First-principles data

| Compound | System | Theory | Remark | Desorption energy of the gas-phase product [eV] |
|---|---|---|---|---|
| (101)-oriented SiO2 in the alpha-cristobalite phase with 4.9 surface F atoms per nm² | etch step (*O)3SiF + HF(g) + HF(g) → (*O)2SiF2 + *OH + HF(g) (HF breaking the Si-O back bond, with a second HF as the proton's relay), 1.63 nm² surface cell | RPBE//r2SCAN+rVV10 | not checked against measurements; a better way to the gas may need less | 0.14 |